Calculated properties

| Compound | System | Functional | Calculated bandgap energy [eV] | experiment |
|---|---|---|---|---|
| 2H-zinc(II) sulfide | +4.5% shear, axes [1-100] and [0001] | r²SCAN | 2.71 | unstrained ZnS (2H, P63mc): band gap 3.91 eV (2 K, gap at Gamma) |